Computed values

compound, symmetry, functional, V/N [Å^3/atom]
CuIrLaCa, "Amm2, orthorhombic", r2SCAN, 24
Pd₃NaGe₂, "Imma, orthorhombic", r2SCAN, 18